First-principles data

PBEsol on HSE06 geometries gives the H–P complex (H<sub>i</sub>–P<sub>Si</sub>) in beta-Si<sub>3</sub>N<sub>4</sub> (charge -1, spin 1/2, about C1 symmetry, nucleus: Si with 4 N at 1.74 to 1.75 Å, 3.0 Å from the atom with the most spin) (remark: this charge is never the stable one) a net spin on the atom (in its Voronoi cell) of 0.009 electrons.

PBEsol on HSE06 geometries predicts that B on C's site next to O on C's site in 4H-SiC in P63mc (4H polytype, charge 0, spin 1/2, on the hexagonal site of C and the quasi-cubic site of C, about Cs symmetry, nucleus: Si with 3 C at 1.86 to 1.87 Å, with the most spin) has a net spin on the atom (in its Voronoi cell) of 0.369 electrons.

PBEsol on HSE06 geometries predicts that Pt on Si's site next to interstitial C in diamond cubic Si in Fd-3m (charge +1, spin 1/2, about Cs symmetry, nucleus: Si with 4 Si at 2.34 to 2.37 Å, 3.43 Å from the atom with the most spin, mean of 2 alike) has a net spin on the atom (in its Voronoi cell) of 0.029 electrons.

DD-PBE0 on HSE06 geometries predicts that Fe in an interstitial position in baddeleyite-type HfO<sub>2</sub> (charge -1, spin 1/2, about C1 symmetry, nucleus: Hf with 7 O at 2.05 to 2.30 Å and 1 Fe at 2.62 Å, 2.62 Å from the atom with the most spin) has a net spin on the atom (in its Voronoi cell) of -0.077 electrons.